{"formula": "splitting of surface-bound CH3OH into surface-bound CH3 and OH on the Si-terminated (210) face of HfSi (b shortest, a longest)", "xc": "rev-vdW-DF2", "remark": "this method missed its lab check", "transition-state energy relative to the adsorbed reactant [eV]": 1.32, "transition-state level on the energy profile, with the gas-phase reactant as zero [eV]": 0.16}
{"formula": "Ir(cyclo[CCHCHCHCH])(cod)* dissociation on Ir(100) (yielding Ir(cod)* + cyclo[CCHCHCHCH]*)", "case": "cod: 1,5-cyclooctadiene", "xc": "optB88-vdW//rev-vdW-DF2", "remark": "the same calculation in rev-vdW-DF2 missed its lab check; an adsorbate's ring lies on the surface, and has nearly left its metal; only an estimate, as no saddle converged", "transition-state energy relative to the adsorbed reactant [eV]": 0.31}
{"formula": "decomposition of surface-bound Rh(CH2CHCH2)(CO)2 to surface-bound Rh(CH2CCH2)(CO)2 and H on Si-terminated MnP-type RhSi(011) (b < a < c) bearing a Rh precoverage of 20.2 per nm²", "case": "1.58 nm² surface supercell", "xc": "r²SCAN+rVV10//rev-vdW-DF2", "remark": "the same calculation in rev-vdW-DF2 missed its lab check on clean surfaces' barriers; an adsorbed state may be short-lived; it may split as it lands; the surface itself rearranges", "transition-state energy relative to the adsorbed reactant [eV]": 1.06}
{"formula": "SiHCl3(ads) → SiHCl2(ads) + Cl(ads) on iPr-dad-precovered (0.6 nm⁻²) Ni/Si-terminated NiSi(111)", "case": "1.54 nm² cell, iPr-dad: 1,4-diisopropyl-1,4-diazabutadiene", "xc": "RPBE//rev-vdW-DF2", "remark": "the path may rise further; only an estimate, as no saddle converged; the reactant is unbound in this method, so this means little", "transition-state energy relative to the adsorbed reactant [eV]": 0.57}
{"formula": "reaction MoO2(acac)2* → MoO(acac)2* + O* on Mo(111)", "case": "acac: acetylacetonate", "xc": "RPBE//rev-vdW-DF2", "remark": "only an estimate, as no saddle converged", "transition-state energy relative to the adsorbed reactant [eV]": 0.51, "transition-state level on the energy profile, with the gas-phase reactant as zero [eV]": -2.93}
{"formula": "reaction SiH3N(CH3)2* → N(CH3)2* + SiH3* on Si-terminated tetragonal WSi2(112) precovered with 4.8 CH3 per nm²", "case": "1.24 nm² surface supercell", "xc": "optB88-vdW//rev-vdW-DF2", "remark": "the same calculation in rev-vdW-DF2 missed its lab check on clean surfaces' barriers; the layer rearranges into a higher form than its reference, and a lower one may exist", "transition-state energy relative to the adsorbed reactant [eV]": 1.11, "transition-state level on the energy profile, with the gas-phase reactant as zero [eV]": 0.68}
{"formula": "reaction HfH(cyclo[CCHCHCHCH])Cp(NH)Cl* → HfHCp(NH)Cl* + cyclo[CCHCHCHCH]* on Hf/N-terminated HfN(100)", "xc": "optB88-vdW//rev-vdW-DF2", "remark": "the same calculation in rev-vdW-DF2 missed its lab check; the saddle has no imaginary mode on a rigid slab", "transition-state energy relative to the adsorbed reactant [eV]": 1.72}
{"formula": "reaction Ti(N(CH3)2)4* → Ti(CH3NCH2)(N(CH3)2)3* + H* on Si-terminated C54-TiSi2(111) precovered with 8.8 Si per nm²", "case": "1.82 nm² surface supercell", "xc": "r²SCAN+rVV10//rev-vdW-DF2", "remark": "the same calculation in rev-vdW-DF2 missed its lab check on clean surfaces' barriers; the search may have missed a lower arrangement of the layer", "transition-state energy relative to the adsorbed reactant [eV]": 1.18, "transition-state level on the energy profile, with the gas-phase reactant as zero [eV]": -0.71}
{"formula": "the reaction Ta(CH3)NCl2* → TaNCl2* + CH3* on N-terminated ε-TaN(10-11)", "xc": "RPBE//rev-vdW-DF2", "remark": "an earlier saddle may be higher", "transition-state energy relative to the adsorbed reactant [eV]": 0.69}
{"formula": "the reaction Mo(C6H6)2* → Mo(C6H6)* + C6H6* on Si-terminated tetragonal MoSi2(112) precovered with 3.6 N(CH3)2 per nm²", "case": "1.65 nm² cell", "xc": "r²SCAN+rVV10//rev-vdW-DF2", "remark": "the same calculation in rev-vdW-DF2 missed its lab check on clean surfaces' barriers; the barrier may be too high, as the path starts above the reactants' lowest state; only an estimate, as no saddle converged", "transition-state energy relative to the adsorbed reactant [eV]": 2.10, "transition-state level on the energy profile, with the gas-phase reactant as zero [eV]": 1.26}
{"formula": "reaction Rh(EtCp)(chd)* → Rh(chd)* + (EtCp)* on Rh(111) precovered with 5.7 NH per nm²", "case": "1.57 nm² cell, chd: 1,3-cyclohexadiene", "xc": "optB88-vdW//rev-vdW-DF2", "remark": "the same calculation in rev-vdW-DF2 missed its lab check on clean surfaces' barriers; DFT didn't follow the whole path", "transition-state energy relative to the adsorbed reactant [eV]": 1.86, "transition-state level on the energy profile, with the gas-phase reactant as zero [eV]": 0.64}
{"formula": "reaction acac* → CH3CCHC(CH3)O* + O* on Al/Cu-terminated θ-CuAl2(101)", "case": "acac: acetylacetonate", "xc": "optB88-vdW//rev-vdW-DF2", "remark": "the same calculation in rev-vdW-DF2 missed its lab check", "transition-state energy relative to the adsorbed reactant [eV]": 0.36}
{"formula": "reaction Si(CH3)3(OCH(CH2N(CH3)2)(CH3))* → dmap* + Si(CH3)3* on Cu(111)", "case": "dmap: 1-dimethylamino-2-propoxide", "xc": "RPBE//rev-vdW-DF2", "remark": "the reactant is unbound in this method, so this means little", "transition-state energy relative to the adsorbed reactant [eV]": 2.49}
{"formula": "cleavage of hydrogen from surface-bound CH2CHCCH, with CHCHCCH and H both staying adsorbed, on NiAl(100) terminated by aluminum", "xc": "r²SCAN+rVV10//rev-vdW-DF2", "remark": "the same calculation in rev-vdW-DF2 missed its lab check", "transition-state energy relative to the adsorbed reactant [eV]": 1.28, "transition-state level on the energy profile, with the gas-phase reactant as zero [eV]": -2.80}
{"formula": "decomposition of adsorbed SiH2CH3 to adsorbed CH3 and adsorbed SiH2 on the Pt(111) surface", "xc": "r²SCAN+rVV10//rev-vdW-DF2", "remark": "the same calculation in rev-vdW-DF2 missed its lab check; the path may rise further; only an estimate, as no saddle converged; further bonds break past the saddle", "transition-state energy relative to the adsorbed reactant [eV]": 0.02}
{"formula": "the reaction Si2Cl6* → 2 SiCl3* on Si-terminated NiSi2(111) precovered with 15.6 Ni per nm²", "case": "1.15 nm² cell", "xc": "r²SCAN+rVV10//rev-vdW-DF2", "remark": "the same calculation in rev-vdW-DF2 missed its lab check on clean surfaces' barriers; only an estimate, as no saddle converged; further bonds break past the saddle", "transition-state energy relative to the adsorbed reactant [eV]": 0.24, "reverse barrier height, Eb,rev, from products at infinite separation on the surface [eV]": 2.80, "transition-state level on the energy profile, with the gas-phase reactant as zero [eV]": -1.06}
{"formula": "cleavage of Si3H8* into SiH3SiHSiH3* + H* on a NbSi2(10-12) slab terminated by Si and pre-covered by 7.8 CH3O per nm²", "case": "1.53 nm² surface supercell", "xc": "optB88-vdW//rev-vdW-DF2", "remark": "the same calculation in rev-vdW-DF2 missed its lab check on clean surfaces' barriers; the surface itself rearranges; an adsorbed state may be short-lived; it may split as it lands; the barrier may be too low, as DFT didn't follow the whole path", "transition-state energy relative to the adsorbed reactant [eV]": 1.94}
{"formula": "surface reaction Si2H6* → SiH3SiH2* + H* over IrSi(011), Si-terminated, axes b < a < c, with a preadsorbed F density of 5.1 per nm²", "case": "1.57 nm² surface supercell", "xc": "r²SCAN+rVV10//rev-vdW-DF2", "remark": "the same calculation in rev-vdW-DF2 missed its lab check on clean surfaces' barriers; an adsorbed state may be short-lived; it may split as it lands", "transition-state energy relative to the adsorbed reactant [eV]": 0.08}
{"formula": "dissociation of adsorbed Co(CH2CHCH2)(CO)3 into adsorbed Co(CH2CHCH)(CO)3 and adsorbed H on the Si-terminated (111) surface of CoSi2 precovered with 8.1 H per nm²", "case": "1.49 nm² surface supercell", "xc": "RPBE//rev-vdW-DF2", "remark": "the layer has a lower arrangement that the search missed; the barrier may be far too high, as the path may not begin at the reactant's lowest pose; the reactant is unbound in this method, so this means little", "transition-state energy relative to the adsorbed reactant [eV]": 0.82}
{"formula": "reaction Al(acac)(CH3)* → Al(CH3)* + acac* on Al/Cu-terminated η2-CuAl(001) (axes b < c < a)", "case": "acac: acetylacetonate", "xc": "optB88-vdW//rev-vdW-DF2", "remark": "the same calculation in rev-vdW-DF2 missed its lab check", "transition-state energy relative to the adsorbed reactant [eV]": 1.78}
{"formula": "AlCl3* → AlCl2* + Cl* on F-precovered, Al-terminated RuAl(100) (13.0 F/nm²)", "case": "1.07 nm² surface supercell", "xc": "optB88-vdW//rev-vdW-DF2", "remark": "the same calculation in rev-vdW-DF2 missed its lab check on clean surfaces' barriers; the surface itself rearranges; the layer rearranges into a higher form than its reference, and a lower one may exist; the barrier may be too high, as the path starts above the reactants' lowest state; the saddle has no imaginary mode on a rigid slab", "transition-state energy relative to the adsorbed reactant [eV]": 0.38}
{"formula": "reaction CH3OH* → CH3* + OH* on Ru(0001) precovered with 1.3 PhEt per nm²", "case": "1.59 nm² cell, PhEt: ethylbenzene", "xc": "rev-vdW-DF2", "remark": "this method missed its lab check on clean surfaces' barriers; only an estimate, as no saddle converged", "transition-state energy relative to the adsorbed reactant [eV]": 1.05, "reverse barrier height, Eb,rev, from products at infinite separation on the surface [eV]": 1.88, "transition-state level on the energy profile, with the gas-phase reactant as zero [eV]": 0.43}
{"formula": "cleavage of fluorine from surface-bound CH3F, with CH3 and F both staying adsorbed, on Ni2Al3(10-11) terminated by aluminum", "xc": "optB88-vdW//rev-vdW-DF2", "remark": "the same calculation in rev-vdW-DF2 missed its lab check; a structure isn't fully relaxed", "transition-state energy relative to the adsorbed reactant [eV]": 0.26, "transition-state level on the energy profile, with the gas-phase reactant as zero [eV]": -0.14}
{"formula": "reaction Sc(Me-amd)3* → Sc(Me-amd)2* + Me-amd* on Al/Sc-terminated Al3Sc(111) precovered with 6.9 H per nm²", "case": "2.03 nm² cell, Me-amd: N,N'-dimethylacetamidinate", "xc": "optB88-vdW//rev-vdW-DF2", "remark": "the same calculation in rev-vdW-DF2 missed its lab check on clean surfaces' barriers; the layer rearranges into a higher form than its reference, and a lower one may exist; the search may have missed a lower arrangement of the layer", "transition-state energy relative to the adsorbed reactant [eV]": 0.30, "transition-state level on the energy profile, with the gas-phase reactant as zero [eV]": -1.90}
{"formula": "TaF5* → TaF4* + F* on H-precovered, Al-terminated Al3Ta(110) (17.2 H/nm²)", "case": "1.4 nm² surface supercell", "xc": "rev-vdW-DF2", "remark": "this method missed its lab check on clean surfaces' barriers; the surface itself rearranges; the search may have missed a lower arrangement of the layer; may include a further rebuilding of the surface", "transition-state energy relative to the adsorbed reactant [eV]": 0.62}
{"formula": "decomposition of surface-bound SiI3CH3 to surface-bound CH3 and SiI3 on silicon-terminated Mo5Si3(110)", "xc": "RPBE//rev-vdW-DF2", "remark": "only an estimate, as no saddle converged; the reactant is unbound in this method, so this means little", "transition-state energy relative to the adsorbed reactant [eV]": 0.90}
{"formula": "the reaction SiH2Cl2* → SiH2Cl* + Cl* on Ru/Si-terminated CsCl-type RuSi(110) precovered with 6.2 CO per nm²", "case": "0.97 nm² cell", "xc": "RPBE//rev-vdW-DF2", "remark": "the reactant is unbound in this method, so this means little", "transition-state energy relative to the adsorbed reactant [eV]": 1.00}